First-principles data

WF₆ + AlCl₃ → WClF₅ + AlCl₂F ligand-exchange transition state in the gas phase, step 2 of 2 along the singlet reaction coordinate by ωB97X-D3(BJ) -> Al–F distance (bond formed in the reaction) 1.77 Å, Mayer bond order of the new Al–F bond made by the reaction 0.70